zinc blende ZnO with Sc on 12.5% of the cation sites and compensating vacancies on 6.25% of the cation sites, stress-free, one quasi-random Zn39Sc6O48 cell / DFT (LDA) (remark: not checked against measurements) / E − Ewz: 25.6 meV per formula unit